DFT results

* Co2CuAl2 [R-3m], -1.2% biaxial strain in the (0001) plane: DFT (PBE) volume 12.5 Å³ per atom